Computed values

- Au₈Ti in I4/mmm, #139, Pt_Au (next to 11 Au and 1 Ti), 1 in every 24 substituted: optB88-vdW (remark: doubtful: it includes the strain energy of another functional's geometry) substitution energy -0.2 eV
- Hg₅S₃Se₃Zn in P3m1, #156, P_Se (site 1 of 3), 1 in every 9 substituted: r²SCAN substitution energy 1.3 eV
- ScHfRhZn in F-43m, Fe substituting for Rh, 1 in 8: PBEsol substitution energy 1.3 eV
- LaCu3S3 in R-3, Se substituting for S, 1 in 12: N12 (remark: doubtful: it includes the strain energy of another functional's geometry) substitution energy 0.3 eV
- AlFeMnV in F-43m, #216, Ge_Al, 1 in every 8 substituted: optB88-vdW (remark: doubtful: it includes the strain energy of another functional's geometry) substitution energy 0.2 eV
- MgPbS₃Sn in P3m1, #156, Al_Sn, 1 in every 4 substituted: r2SCAN+rVV10 substitution energy -0.2 eV
- PdRuSi₂Y in I-4m2, #119, Ga_Si, 1 in every 10 substituted: r²SCAN substitution energy 0.6 eV
- Cu₂MgSSe₃Si in Cm, #8, Te_S, 1 in every 4 substituted: PBEsol substitution energy 1.2 eV
- Bi₂CaO₆Ti in R3, #146, Hf_Bi (3-fold site), 1 in every 6 substituted: PET-OMat-S+D3(BJ) (machine-learned potential) substitution energy -5.1 eV
- ClF₆K in R-3, #148, Se_Cl, 1 in every 4 substituted: r²SCAN substitution energy -6.4 eV
- Ga₂SeTe₂ in Cm, #8, Sb_Te, 1 in every 14 substituted: rSCAN (remark: doubtful: it includes the strain energy of another functional's geometry) substitution energy 1.3 eV
- Mg₅P₈ in C2/m, #12, Be_Mg (site 3 of 3), 1 in every 20 substituted: r²SCAN substitution energy 2.1 eV
- Mo₃S₃Se₂Te in P3m1, #156, Sb_Te, 1 in every 4 substituted: rev-vdW-DF2 (remark: doubtful: it includes the strain energy of another functional's geometry) substitution energy 0.8 eV
- AlCa₃Na₃P₄ in P6₃mc, #186, Si_P (4-fold site), 1 in every 16 substituted: HSE06 (remark: doubtful: it includes the strain energy of another functional's geometry) substitution energy 2.9 eV
- LuCuO2 in P63/mmc, Sr substituting for Lu, 1 in 8: MACE-MPA-0 (machine-learned potential) substitution energy 3.2 eV
- S₄Sc₃ in P-1, #2, P_S (4-fold site), 1 in every 16 substituted: r2SCAN+D3(BJ)-ATM substitution energy 1.9 eV
- Ca5Pt2 in P-1, Sc substituting for Ca (10-fold site), 1 in 20: HSE06 (remark: doubtful: it includes the strain energy of another functional's geometry) substitution energy 0.2 eV
- CaGe₂MgNi in I-4m2, #119, Zr_Ca, 1 in every 5 substituted: PBEsol substitution energy 0.2 eV
- Cu2ZnSnS4 in I-42m, O substituting for S, 1 in 16: r²SCAN substitution energy -0.4 eV
- Hf5Ge3 in P63/mcm, Au substituting for Hf (15-fold site), 1 in 20: OFR2 (remark: doubtful: it includes the strain energy of another functional's geometry) substitution energy 1.5 eV
- C40 CrSi₂, vanadium substituting for Cr, 1 in every 9 substituted: WC (remark: doubtful: it includes the strain energy of another functional's geometry) substitution energy -0.3 eV
- Cu₃Ge in P6₃/mmc, #194, Ag_Cu, 1 in every 18 substituted: SevenNet-0 (machine-learned potential) substitution energy 0.4 eV
- Ti4MoRu3 in P4/mmm, Hf substituting for Ti (next to 8 Ru), 1 in 16: r²SCAN substitution energy 0.2 eV
- CuHf₅Pb₃ in P6₃/mcm, #193, Sb_Pb, 1 in every 12 substituted: optB88-vdW (remark: doubtful: it includes the strain energy of another functional's geometry) substitution energy -1.2 eV